First-principles data

crystal & system & method & remark & result \\
\hline
Ir(111) surface with a 1/4 ML (2×2) oxygen overlayer in fcc hollow sites & surface Ir atom (bonded to 9 Ir, and to Si of the adsorbate; 1.2 Å below the adsorbate-free surface's top heavy atom) beside intact adsorbed SiH3, coverage 0.98 per nm² & r2SCAN on r2SCAN+rVV10 geometries & at best metastable, as a reacted form is lower & ground-state partial charge on Ir from Bader analysis -0.53 e; final-state partial charge on Ir from Bader analysis, including the charge of the core hole -0.65 e \\
one adsorbed magnesium atom at a step with a triangular microfacet (B type) on the (111) surface of gold & - & transition-state theory on RPBE with r2SCAN+rVV10's prefactor & the same calculation in r2SCAN+rVV10 missed its lab check on barriers & per-path rate constant for hopping along the foot of the step at 25 °C 4.1e+09 s⁻¹; per-path rate constant for hopping along the foot of the step at 100 °C 1.5e+10 s⁻¹; per-path rate constant for hopping along the foot of the step at 250 °C 6.6e+10 s⁻¹ \\
transition state for conversion of Al(CH$_3$)$_2$Cl and PH$_3$ into Al(CH$_3$)(PH$_2$)Cl and CH$_4$ by homogeneous vapor-phase protonolysis & singlet path & ωB97X-D3(BJ) & - & length of the forming H–C bond 1.53 Å; Mayer bond order of the forming H-C bond 0.28 \\
gas-phase ligand exchange Rh(C2H4)2(acac) + GeH4 → RhH(C2H4)2 + GeH3OC(CH3)(CHC(CH3)(O)) & acac: acetylacetonate & ωB97M-V//ωB97X-D3(BJ) & not checked against measurements & reaction enthalpy ΔH$_r$ (298 K) 150.1 kJ mol⁻¹; molar Gibbs energy change on reaction at 100 °C and a pressure of 1 bar 126.0 kJ mol⁻¹; molar Gibbs energy change on reaction at 200 °C and a pressure of 1 bar 119.3 kJ mol⁻¹; molar Gibbs energy change on reaction at 300 °C and a pressure of 1 bar 112.6 kJ mol⁻¹; molar Gibbs energy change on reaction at 400 °C and a pressure of 1 bar 105.7 kJ mol⁻¹ \\